r2SCAN+rVV10 gives SrTiO<sub>3</sub> perovskite with 2 Al on Ti sites and 1 oxygen vacancy per 8 f.u. (lowest arrangement found, stress-free, space group Amm2, pseudocubic axes a ≤ b ≤ c) (remark: this method missed its lab check; its symmetry isn't settled; omits the quantum motion that keeps real SrTiO3 non-polar) an ω<sub>soft</sub> (E ∥ a) of 13 cm⁻¹, a soft phonon frequency for polarization along b of 13 cm⁻¹, a polar soft-mode frequency ω<sub>SM</sub> along c of 71 cm⁻¹, a ratio of the soft-mode dielectric strength to the ionic permittivity along a of 0.21, a soft-mode fraction of the ionic dielectric constant along b of 0.21 and a soft-mode fraction of the ionic dielectric constant along c of 0.99.
DFT (LDA) gives rock-salt MgO with 2 Be for Mg in 16 formula units (one quasi-random cell, (111) film at +2% biaxial strain, space group P1, pseudocubic axes a ≤ b ≤ c) (remark: the same calculation in r2SCAN+rVV10 missed its lab check; r2SCAN+rVV10 missed a lab check of how strain shifts anatase's soft mode) an ω<sub>soft</sub> (E ∥ a) of 419 cm⁻¹, a soft phonon frequency for polarization along b of 419 cm⁻¹, a polar soft-mode frequency ω<sub>SM</sub> along c of 383 cm⁻¹, a ratio of the soft-mode dielectric strength to the ionic permittivity along a of 0.11, a soft-mode fraction of the ionic dielectric constant along b of 0.11 and a soft-mode fraction of the ionic dielectric constant along c of 0.14.
DFT (LDA) predicts that perovskite-type SrTiO<sub>3</sub> co-doped on the Ti sublattice with 1 Zn and 2 Nb per 8 formula units (lowest-energy config. found, stress = 0, SG P4, pseudocubic a ≤ b ≤ c) (remark: the same calculation in r2SCAN+rVV10 missed its lab check; functionals give different space groups; the cell is polar, so this may be a frozen ferroelectric's response; omits the quantum motion that keeps real SrTiO3 non-polar) has an ω<sub>soft</sub> (E ∥ a) of 69 cm⁻¹, a soft phonon frequency for polarization along b of 69 cm⁻¹, a polar soft-mode frequency ω<sub>SM</sub> along c of 130 cm⁻¹, a ratio of the soft-mode dielectric strength to the ionic permittivity along a of 0.79, a soft-mode fraction of the ionic dielectric constant along b of 0.79 and a soft-mode fraction of the ionic dielectric constant along c of 0.34.
DFT (LDA) gives perovskite-type SrHfO<sub>3</sub> co-doped on the Hf sublattice with 1 Y and 1 Nb per 8 formula units (most stable configuration found, fully relaxed, P-1 symmetry, pseudocubic a ≤ b ≤ c) (remark: the same calculation in r2SCAN+rVV10 missed its lab check) an ω<sub>soft</sub> (E ∥ a) of 89 cm⁻¹, a soft phonon frequency for polarization along b of 87 cm⁻¹, a polar soft-mode frequency ω<sub>SM</sub> along c of 147 cm⁻¹, a ratio of the soft-mode dielectric strength to the ionic permittivity along a of 0.14, a soft-mode fraction of the ionic dielectric constant along b of 0.15 and a soft-mode fraction of the ionic dielectric constant along c of 0.13.
DFT (LDA) predicts that anatase TiO<sub>2</sub> co-doped with 1 B and 1 Ta on Ti sites per 8 formula units (space group P1, fully optimized lattice, most stable atomic arrangement found, axes referred to ideal anatase with a ≤ b) (remark: the same calculation in r2SCAN+rVV10 missed its lab check; the cell is polar, so this may be a frozen ferroelectric's response) has an ω<sub>soft</sub> (E ∥ a) of 131 cm⁻¹, a soft phonon frequency for polarization along b of 261 cm⁻¹, a polar soft-mode frequency ω<sub>SM</sub> along c of 284 cm⁻¹, a ratio of the soft-mode dielectric strength to the ionic permittivity along a of 0.11, a soft-mode fraction of the ionic dielectric constant along b of 0.23 and a soft-mode fraction of the ionic dielectric constant along c of 0.11.
DFT-PBEsol gives TiO<sub>2</sub> (rutile) ((110) film strained 25% of the way to the lattice of SnO2, space group Ima2, the ideal rutile cell's axes a ≤ b) (remark: the same calculation in r2SCAN+rVV10 missed its lab check; functionals disagree on whether it's polar; the cell is polar, so this may be a frozen ferroelectric's response; r2SCAN+rVV10 missed a lab check of how strain shifts anatase's soft mode; undoped rutile TiO2 comes out much too soft) an ω<sub>soft</sub> (E ∥ a) of 79 cm⁻¹, a soft phonon frequency for polarization along b of 79 cm⁻¹, a polar soft-mode frequency ω<sub>SM</sub> along c of 37 cm⁻¹, a ratio of the soft-mode dielectric strength to the ionic permittivity along a of 0.26, a soft-mode fraction of the ionic dielectric constant along b of 0.26 and a soft-mode fraction of the ionic dielectric constant along c of 0.81.
r2SCAN+rVV10 predicts that anatase TiO2 with 1 B for Ti and 1 F for O in 8 formula units (lowest arrangement found, stress-free, space group P1, the ideal anatase cell's axes a ≤ b) (remark: this method missed its lab check; the cell is polar, so this may be a frozen ferroelectric's response) has an ω<sub>soft</sub> (E ∥ a) of 91 cm⁻¹, a soft phonon frequency for polarization along b of 235 cm⁻¹, a polar soft-mode frequency ω<sub>SM</sub> along c of 280 cm⁻¹, a ratio of the soft-mode dielectric strength to the ionic permittivity along a of 0.11, a soft-mode fraction of the ionic dielectric constant along b of 0.13 and a soft-mode fraction of the ionic dielectric constant along c of 0.16.
r2SCAN+rVV10 predicts that Be-doped rock-salt MgO (1 Be replacing Mg in 16 formula units) ((111) film at +2% biaxial strain, space group Cm, pseudocubic axes a ≤ b ≤ c) (remark: this method missed its lab check; r2SCAN+rVV10 missed a lab check of how strain shifts anatase's soft mode) has an ω<sub>soft</sub> (E ∥ a) of 365 cm⁻¹, a soft phonon frequency for polarization along b of 365 cm⁻¹, a polar soft-mode frequency ω<sub>SM</sub> along c of 365 cm⁻¹, a ratio of the soft-mode dielectric strength to the ionic permittivity along a of 0.19, a soft-mode fraction of the ionic dielectric constant along b of 0.16 and a soft-mode fraction of the ionic dielectric constant along c of 0.16.